First-principles data

Formula & Space group & Method & Remark & Calculated bandgap [eV] \\
\hline
orthorhombic LaTiAgN & Cmcm & OFR2 & - & 0.00 \\
tetragonal VMnNi$_{2}$ & I4/mmm & r2SCAN meta-GGA & doubtful & 0.00 \\